Calculated properties

Calculations on zirconium monoboride (ZrB) (space group R-3m) with DFT (r2SCAN) yield a compression modulus of 157 GPa.
With DFT (r2SCAN), we obtain for AgBiMo$_{4}$O$_{14}$ (space group I4) a per-atom electron population of the occupied Mo(4d) states of 3.4, a DOS-weighted average of E − E$_{VBM}$ over occupied Mo 4d states of -4.57 eV, a per-atom electron population of the occupied O(2p) states of 4.7 and a DOS-weighted average of E − E$_{VBM}$ over occupied O 2p states of -3.01 eV.
Calculations on calcium metaborate(I) with DFT (r2SCAN) yield a C$_{44}$ of 17.1 GPa, a C$_{55}$ of 28.1 GPa and a C$_{66}$ of 72.2 GPa.
Calculations on KNa$_{4}$CuO$_{2}$Se (space group P4/mmm) with DFT (r2SCAN) yield a conduction-band effective mass parallel to the ab plane of 1.1 m_e and an electron effective mass along c of 0.49 m_e.